{"formula": "LiBaCl3", "sg": "Imma", "xc": "DFT-r2SCAN", "εs": 14}
{"formula": "LaNi4Si", "sg": "Cmmm", "xc": "DFT-r2SCAN", "mean atomic volume [Å³ per atom]": 14}
{"formula": "double perovskite Cs2NaYBr6", "xc": "r2SCAN+rVV10", "maximum zone-center phonon frequency without the nonanalytic correction [cm^-1]": 207, "phonon frequency ω of the strongest Raman-active mode with 120 < ω < 400 cm⁻¹ [cm^-1]": 185, "Raman efficiency of the most intense line between 120 and 400 cm⁻¹ [10⁻⁹ per cm and steradian]": 39.4, "total Raman dS/dΩ (non-LO modes, 120–400 cm⁻¹) [10⁻⁹ per cm and steradian]": 45.2, "area of the most intense Raman band in the 120–400 cm⁻¹ range as a percentage of the full-spectrum area [%]": 18}
{"formula": "ZrSn", "sg": "Fm-3m", "xc": "r2SCAN+rVV10", "ρ_calc [g cm⁻³]": 7.05, "decomposition energy (negative if stable) [meV atom⁻¹]": 189, "E_coh [eV/atom]": 5.14, "D(EF) [per eV per atom]": 0.24}
{"formula": "AsPSe3", "sg": "P3", "xc": "r2SCAN+rVV10 with independent particles and HSE06's gap", "ion-clamped dielectric constant within the independent-particle approximation (IPA)": 16.79, "variation of the optical absorption onset with polarisation [eV]": 0.04, "absorption coefficient at 589 nm [per μm]": 32.07}
{"formula": "yttrium nickel borocarbide (YNi2B2C)", "sg": "I4/mmm", "xc": "DFT-r2SCAN", "bandwidth of hyperbolic dispersion [eV]": 0.00, "metric chroma (C*)": 4, "color coordinate L*": 76, "color coordinate a*": 4, "b*": -2, "minimum plasma frequency over polarization directions [eV]": 4.34}
{"formula": "Mg2HgTe3", "sg": "Imm2", "xc": "G0W0 with spin-orbit coupling", "calculated band gap Eg [eV]": 2.2}
{"formula": "bismuth oxybromide (BiOBr)", "sg": "Pnma", "xc": "HSE06+D3", "calculated lowest direct bandgap [eV]": 3.86, "ρ_calc [g cm⁻³]": 8.05, "experimental value": "BiOBr (P4/nmm): smallest direct gap = 3.0 eV (293 K, optical absorption), density = 8.08 g/cm³ (288 K)"}